Computed values

When a self-supporting film (orientation (110), thickness 0.8 nm) of AlCo in No. 221 (slab of 4 atomic layers, ordered Cl adlayer (8.9 atoms/nm²) on the top surface, 300 K, transport along [001]) is calculated with r²SCAN on rescaled PBEsol geometries (remark: not checked against measurements; the adsorbed atoms are so close that they probably repel and overlap), the ballistic conductance per width is 9.24 G₀/nm, the ballistic conductance per cross-sectional area is 0.897 ×10¹⁵ S/m², the ratio to the bulk's ballistic conductance per area is 2.16, the ratio to the bulk's conductivity (at the same constant relaxation time) is 1.46 and the ratio to the clean film's ballistic conductance (along the same crystal direction) is 1.02.

When a free-standing 3.11 nm thick (111) film of NiSi2 in Fm-3m (30 atomic layers, both faces Si-terminated and cut 0.78 Å above the next Ni layer, 300 K, current along [1-21]) is calculated with RPBE on rescaled r²SCAN geometries (remark: not checked against measurements), the ballistic conductance per width (Fermi level shifted by -0.2 eV) is 18.6 G₀/nm, the ballistic conductance per width (Fermi level shifted by -0.1 eV) is 20.3 G₀/nm, the ballistic conductance per width (Fermi level shifted by +0.1 eV) is 20.9 G₀/nm and the ballistic conductance per width (Fermi level shifted by +0.2 eV) is 23.4 G₀/nm.

When a free-standing 0.5 nm thick (100) film of Ta in Im-3m (3 atomic layers, 300 K, current along [001]) is calculated with PBEsol on rescaled r²SCAN geometries (remark: not checked against measurements), the ballistic conductance per width is 7.08 G₀/nm, the ballistic conductance per cross-sectional area is 1.11 ×10¹⁵ S/m², the ratio to the bulk's ballistic conductance per area is 0.602 and the ratio to the bulk's conductivity (at the same constant relaxation time) is 0.563.

When a self-supporting film (orientation (001), thickness 1.14 nm) of TaP in No. 109 (thickness: 8 atomic layers, termination: asymmetric (Ta on top), temperature: 300 K, transport axis: in-plane <100> with the higher conductance) is calculated with PBEsol + non-self-consistent spin-orbit coupling on rescaled r²SCAN geometries (remark: not checked against measurements; functionals differ widely on its moments), the ballistic conductance per width is 9.52 G₀/nm, the ballistic conductance per cross-sectional area is 0.651 ×10¹⁵ S/m², the ratio to the bulk's ballistic conductance per area is 18.2 and the ratio to the bulk's conductivity (at the same constant relaxation time) is 13.6.

When a free-standing 1.18 nm thick (001) film of NbAs in I41md (8 atomic layers, unlike faces with the top one Nb-terminated, with 8.3 N atoms/nm² adsorbed in an ordered layer on the top face, 300 K, current along the less conductive in-plane <100> axis) is calculated with PBEsol + non-self-consistent spin-orbit coupling on rescaled r²SCAN geometries (remark: not checked against measurements), the ballistic conductance per width is 5.23 G₀/nm, the ballistic conductance per cross-sectional area is 0.347 ×10¹⁵ S/m², the ratio to the bulk's ballistic conductance per area is 7.48 and the ratio to the bulk's conductivity (at the same constant relaxation time) is 5.64.

When a self-supporting film (orientation (100), thickness 0.19 nm) of AlMo₃ in No. 223 (1 atomic layer, both faces Al/Mo-terminated, 300 K, current along the more conductive in-plane <100> axis) is calculated with r²SCAN (remark: not checked against measurements; magnetic here, unlike the bulk, perhaps spuriously; functionals differ widely on its moments), the ballistic conductance per width is 4.59 G₀/nm, the ballistic conductance per cross-sectional area is 1.92 ×10¹⁵ S/m², the ratio to the bulk's ballistic conductance per area is 3.33, the ratio to the bulk's conductivity (at the same constant relaxation time) is 6.97 and the share of the ballistic conductance in the better-conducting spin channel is 50 %.

When a self-supporting film (orientation (111), thickness 1.11 nm) of Ir in No. 225 (slab of 5 atomic layers, ordered O adlayer (7.8 atoms/nm²) on the top surface, 300 K, transport along [12̄1]) is calculated with PBEsol on rescaled r²SCAN geometries (remark: not checked against measurements), the ballistic conductance per width (Fermi level shifted by -0.2 eV) is 21.1 G₀/nm, the ballistic conductance per width (Fermi level shifted by -0.1 eV) is 21.2 G₀/nm, the ballistic conductance per width (Fermi level shifted by +0.1 eV) is 20.5 G₀/nm and the ballistic conductance per width (Fermi level shifted by +0.2 eV) is 18.9 G₀/nm.

When a free-standing 2.95 nm thick (110) film of RuAl in Pm-3m (14 atomic layers, with 7.9 F atoms/nm² adsorbed in an ordered layer on the top face, 300 K, current along [001]) is calculated with PBEsol on rescaled r²SCAN geometries (remark: not checked against measurements; functionals differ widely on its moments), the ballistic conductance per width is 44.6 G₀/nm, the ballistic conductance per cross-sectional area is 1.17 ×10¹⁵ S/m², the ratio to the bulk's ballistic conductance per area is 0.915, the ratio to the bulk's conductivity (at the same constant relaxation time) is 0.767 and the ratio to the clean film's ballistic conductance (along the same crystal direction) is 0.976.

When a self-supporting film (orientation (111), thickness 0.61 nm) of CoSi₂ in No. 225 ([101̄] transport at 300 K, 6 atomic layers, two Si-terminated surfaces with an as-cut outer Si–Co interlayer distance of 0.77 Å) is calculated with PBEsol on rescaled r²SCAN geometries (remark: not checked against measurements), the ballistic conductance per width (Fermi level shifted by -0.2 eV) is 9.99 G₀/nm, the ballistic conductance per width (Fermi level shifted by -0.1 eV) is 9.29 G₀/nm, the ballistic conductance per width (Fermi level shifted by +0.1 eV) is 7.34 G₀/nm and the ballistic conductance per width (Fermi level shifted by +0.2 eV) is 6.27 G₀/nm.

When a self-supporting film (orientation (111), thickness 0.71 nm) of Au in No. 225 (3 ML, T = 300 K, I ∥ [101̄]) is calculated with r²SCAN (remark: not checked against measurements), the ballistic conductance per width is 8.92 G₀/nm, the ballistic conductance per cross-sectional area is 0.967 ×10¹⁵ S/m², the ratio to the bulk's ballistic conductance per area is 1.07 and the ratio to the bulk's conductivity (at the same constant relaxation time) is 1.06.

We ran RPBE on rescaled r²SCAN geometries on a self-supporting film (orientation (110), thickness 0.67 nm) of W in No. 229 (slab of 3 atomic layers, ordered Cl adlayer (7 atoms/nm²) on the top surface, 300 K, transport along [11̄1̄]) (remark: not checked against measurements; the adsorbed atoms are so close that they probably repel and overlap) and found that its ballistic conductance per width (Fermi level shifted by -0.2 eV) is 8.91 G₀/nm, its ballistic conductance per width (Fermi level shifted by -0.1 eV) is 8.47 G₀/nm, its ballistic conductance per width (Fermi level shifted by +0.1 eV) is 9.16 G₀/nm and its ballistic conductance per width (Fermi level shifted by +0.2 eV) is 8.56 G₀/nm.

When a self-supporting film (orientation (100), thickness 1.02 nm) of ScAl₃ in No. 221 (5 atomic planes, Al termination on each side, ordered F adsorption on the top surface at 6 atoms nm⁻², [010] transport at 300 K) is calculated with r²SCAN (remark: not checked against measurements), the ballistic conductance per width (Fermi level shifted by -0.2 eV) is 6.21 G₀/nm, the ballistic conductance per width (Fermi level shifted by -0.1 eV) is 5.75 G₀/nm, the ballistic conductance per width (Fermi level shifted by +0.1 eV) is 4.92 G₀/nm and the ballistic conductance per width (Fermi level shifted by +0.2 eV) is 5.66 G₀/nm.

We ran PBEsol on rescaled r²SCAN geometries on a free-standing 0.44 nm thick (0001) film of NbSi2 in P6222 (2 atomic layers, 300 K, current along [11-20]) (remark: not checked against measurements) and found that its ballistic conductance per width (Fermi level shifted by -0.2 eV) is 3.26 G₀/nm, its ballistic conductance per width (Fermi level shifted by -0.1 eV) is 3.38 G₀/nm, its ballistic conductance per width (Fermi level shifted by +0.1 eV) is 3.53 G₀/nm and its ballistic conductance per width (Fermi level shifted by +0.2 eV) is 3.21 G₀/nm.

We ran PBEsol on rescaled r²SCAN geometries on a self-supporting film (orientation (100), thickness 3.04 nm) of Rh in No. 225 (16 ML, T = 300 K, I ∥ [011]) (remark: not checked against measurements) and found that its ballistic conductance per width is 72.1 G₀/nm, its ballistic conductance per cross-sectional area is 1.85 ×10¹⁵ S/m², its ratio to the bulk's ballistic conductance per area is 0.795 and its ratio to the bulk's conductivity (at the same constant relaxation time) is 0.640.

When a self-supporting film (orientation (101), thickness 1.19 nm) of WSi₂ in No. 139 ([010] transport at 300 K, 12 atomic layers, two Si-terminated surfaces with an as-cut outer Si–W interlayer distance of 0.99 Å) is calculated with PBEsol on rescaled r²SCAN geometries (remark: not checked against measurements), the ballistic conductance per width is 8.19 G₀/nm, the ballistic conductance per cross-sectional area is 0.535 ×10¹⁵ S/m², the ratio to the bulk's ballistic conductance per area is 3.94 and the ratio to the bulk's conductivity (at the same constant relaxation time) is 2.21.

We ran PBEsol on rescaled r²SCAN geometries on a self-supporting film (orientation (0001), thickness 1.07 nm) of Ru in No. 194 (5 ML, T = 300 K, I ∥ [11̄00]) (remark: not checked against measurements) and found that its ballistic conductance per width (Fermi level shifted by -0.2 eV) is 22.0 G₀/nm, its ballistic conductance per width (Fermi level shifted by -0.1 eV) is 23.4 G₀/nm, its ballistic conductance per width (Fermi level shifted by +0.1 eV) is 25.2 G₀/nm and its ballistic conductance per width (Fermi level shifted by +0.2 eV) is 25.0 G₀/nm.